{"formula": "Ge4SiS6", "sg": "Cc, #9", "xc": "r2SCAN+rVV10", "magnetic moment [μB per atom]": 0.00}
{"formula": "GaMgSbSe(011) surface", "sg": "Pmm2, #25", "xc": "r2SCAN+rVV10", "surface energy [J/m²]": 0.84}